We ran transition-state theory with Eckart tunneling on ωB97M-V//ωB97X-D3(BJ) on the gas-phase ligand exchange V(N(CH₃)₂)4 + Si₂H₆ → VH(N(CH₃)₂)3 + CH₃N(CH₃)SiH₂SiH₃ (remark: not checked against measurements) and found that its log10 k at 100 °C (high-pressure limit, k in cm³ molecule⁻¹ s⁻¹) is -22.7, its log10 k at 200 °C (high-pressure limit, k in cm³ molecule⁻¹ s⁻¹) is -21.2, its log10 k at 300 °C (high-pressure limit, k in cm³ molecule⁻¹ s⁻¹) is -20.1 and its log10 k at 400 °C (high-pressure limit, k in cm³ molecule⁻¹ s⁻¹) is -19.4.
We ran transition-state theory with Eckart tunneling on ωB97M-V//ωB97X-D3(BJ) on the gas-phase ligand exchange TiH(CH3)Cp2 + SiH4 → TiH2Cp2 + SiH3CH3 (remark: not checked against measurements) and found that its log10 k at 100 °C (high-pressure limit, k in cm³ molecule⁻¹ s⁻¹) is -25.5, its log10 k at 200 °C (high-pressure limit, k in cm³ molecule⁻¹ s⁻¹) is -23.3, its log10 k at 300 °C (high-pressure limit, k in cm³ molecule⁻¹ s⁻¹) is -21.9 and its log10 k at 400 °C (high-pressure limit, k in cm³ molecule⁻¹ s⁻¹) is -20.8.
We ran transition-state theory with Eckart tunneling on PBE0-D3(BJ)//ωB97X-D3(BJ) on the gas-phase protolysis AlH(CH3CH(CH3)O)(CH3) + H2 → AlH2(CH3CH(CH3)O) + CH4 (remark: the same calculation in ωB97M-V missed its lab check on rates) and found that its log10 k at 100 °C (high-pressure limit, k in cm³ molecule⁻¹ s⁻¹) is -27.6, its log10 k at 200 °C (high-pressure limit, k in cm³ molecule⁻¹ s⁻¹) is -24.4, its log10 k at 300 °C (high-pressure limit, k in cm³ molecule⁻¹ s⁻¹) is -22.3 and its log10 k at 400 °C (high-pressure limit, k in cm³ molecule⁻¹ s⁻¹) is -20.7.
When the reaction VOCl₃ + HN(CH₃)₂ → VO(N(CH₃)₂)Cl₂ + HCl in the gas phase is calculated with transition-state theory with Eckart tunneling on PBE0-D3(BJ)//ωB97X-D3(BJ) (remark: the same calculation in ωB97M-V missed its lab check on rates), the log10 k at 100 °C (high-pressure limit, k in cm³ molecule⁻¹ s⁻¹) is -18.0, the log10 k at 200 °C (high-pressure limit, k in cm³ molecule⁻¹ s⁻¹) is -17.3, the log10 k at 300 °C (high-pressure limit, k in cm³ molecule⁻¹ s⁻¹) is -16.7 and the log10 k at 400 °C (high-pressure limit, k in cm³ molecule⁻¹ s⁻¹) is -16.3.
We ran transition-state theory with Eckart tunneling on ωB97M-V//ωB97X-D3(BJ) on the gas-phase abstraction Rh(acac)3 + CH3 → Rh(CH3C(O)CHC(CH2)O)(acac)2 + CH4 (acac: acetylacetonate) (remark: not checked against measurements) and found that its log10 k at 100 °C (high-pressure limit, k in cm³ molecule⁻¹ s⁻¹) is -17.8, its log10 k at 200 °C (high-pressure limit, k in cm³ molecule⁻¹ s⁻¹) is -16.9, its log10 k at 300 °C (high-pressure limit, k in cm³ molecule⁻¹ s⁻¹) is -16.3 and its log10 k at 400 °C (high-pressure limit, k in cm³ molecule⁻¹ s⁻¹) is -15.8.
When Al(CH₃)₂Cl + BBr₃ → Al(CH₃)BrCl + BBr₂CH₃ (gas-phase ligand exchange) is calculated with transition-state theory with Eckart tunneling on PBE0-D3(BJ)//ωB97X-D3(BJ) (remark: not checked against measurements), the log10 k at 100 °C (high-pressure limit, k in cm³ molecule⁻¹ s⁻¹) is -16.6, the log10 k at 200 °C (high-pressure limit, k in cm³ molecule⁻¹ s⁻¹) is -16.3, the log10 k at 300 °C (high-pressure limit, k in cm³ molecule⁻¹ s⁻¹) is -16.1 and the log10 k at 400 °C (high-pressure limit, k in cm³ molecule⁻¹ s⁻¹) is -15.9.
We ran transition-state theory with Eckart tunneling on r²SCAN-D4//ωB97X-D3(BJ) on the gas-phase metathesis (C5H5)2WH2 + SiCl₄ → (C5H5)2WHCl + SiHCl₃ (remark: not checked against measurements) and found that its log10 k at 100 °C (high-pressure limit, k in cm³ molecule⁻¹ s⁻¹) is -35.5, its log10 k at 200 °C (high-pressure limit, k in cm³ molecule⁻¹ s⁻¹) is -31.2, its log10 k at 300 °C (high-pressure limit, k in cm³ molecule⁻¹ s⁻¹) is -28.4 and its log10 k at 400 °C (high-pressure limit, k in cm³ molecule⁻¹ s⁻¹) is -26.4.
When the formation of CH₃Si(CH₃)₂SiF₂CH₃ from Si(CH₃)₄ and SiF₂ via gas-phase insertion is calculated with transition-state theory with Eckart tunneling on ωB97M-V//ωB97X-D3(BJ) (remark: this method missed its lab check on rates; may be far slower at low pressure), the log10 k at 100 °C (high-pressure limit, k in cm³ molecule⁻¹ s⁻¹) is -35.0, the log10 k at 200 °C (high-pressure limit, k in cm³ molecule⁻¹ s⁻¹) is -30.7, the log10 k at 300 °C (high-pressure limit, k in cm³ molecule⁻¹ s⁻¹) is -27.8 and the log10 k at 400 °C (high-pressure limit, k in cm³ molecule⁻¹ s⁻¹) is -25.8.